Computed values

DFT (r2SCAN) gives K3BiZn2O6 [C2/m] a me* (6° from [100]) of 0.41 m_0, an electron effective mass along b of 0.44 m_0 and an electron mass 6° off the ab-plane normal of 0.61 m_0.

DFT (r2SCAN) gives BiCuMo₂O₈ [P1] a me* at 14° from [11̄1] of 0.95 m_0, a me* at 15° from [101̄] of 1.4 m_0 and a me* at 5° from [111] of 3.1 m_0.

DFT (r2SCAN) predicts that Ra3Sc4O9 [R-3m] has an in-plane (ab) electron effective mass of 0.98 m_0 and an electron effective mass along c of 0.59 m_0.

r2SCAN+U+rVV10 gives KCdNiCl₆ [C2] an electron effective mass along b of 2.3 m_0.